At the r2SCAN+rVV10 level, Pt$_2$SnVSe$_6$ [P2$_1$/m, no. 11] (remark: the magnetic order is undecided) shows a magnetization M of 0.00 Bohr magnetons per atom.
At the r2SCAN+U level, Mg$_4$Ni$_2$MnO$_8$ [Pmmn, no. 59] shows a magnetization M of 0.00 Bohr magnetons per atom.
According to r2SCAN+rVV10, CoS$_2$ [Pnnm, no. 58] has a magnetization M of 0.33 Bohr magnetons per atom. In the lab, CoS2 (Pa-3) shows a saturation moment per atom of 0.28 μB (bulk, printed per Co atom).
According to r2SCAN, CoRu$_2$ [P$\bar{3}$m1, no. 164] (remark: the magnetic order is undecided) has a magnetization M of 0.00 Bohr magnetons per atom.
According to r2SCAN, Ba$_2$CaY$_2$C$_3$ [C2/m, no. 12] has a magnetization M of 0.00 Bohr magnetons per atom.
At the r2SCAN level, Sc$_3$RhB$_2$ [Pbcm, no. 57] shows a magnetization M of 0.00 Bohr magnetons per atom.
At the r2SCAN+rVV10 level, CsRb$_2$TlAt$_4$ [P4/mmm, no. 123] shows a magnetization M of 0.00 Bohr magnetons per atom.
According to r2SCAN, K$_3$SrNb$_2$Mo$_2$O$_{12}$ [Fdd2, no. 43] has a magnetization M of 0.00 Bohr magnetons per atom.
According to r2SCAN+rVV10, Ca2SnI3 [P3m1] has a magnetization M of 0.00 Bohr magnetons per atom.
According to r2SCAN, Mn$_2$Ir [P$\bar{1}$, no. 2] has a magnetization M of 0.00 Bohr magnetons per atom.
At the r2SCAN level, SrCu$_2$RhN$_3$ [P4/nmm, no. 129] shows a magnetization M of 0.00 Bohr magnetons per atom.
According to r2SCAN+U, Cu$_8$Cd$_2$Fe$_4$Sc$_2$Sb$_2$O$_{21}$ [P1, no. 1] (remark: the magnetic order is undecided) has a magnetization M of 0.00 Bohr magnetons per atom.
At the r2SCAN+rVV10 level, Gd2SnO4 [P21/m] shows a magnetization M of 0.00 Bohr magnetons per atom.
At the r2SCAN+rVV10 level, Cs$_3$YBi$_2$Se$_6$ [C2/m, no. 12] shows a magnetization M of 0.00 Bohr magnetons per atom.
At the r2SCAN level, Cr$_6$Si$_5$ [Ibam, no. 72] (remark: the magnetic order is undecided) shows a magnetization M of 0.26 Bohr magnetons per atom.
According to PBEsol, Sc$_3$NbFe$_6$Al$_2$ [Cm, no. 8] (remark: the magnetic order is undecided) has a magnetization M of 0.47 Bohr magnetons per atom.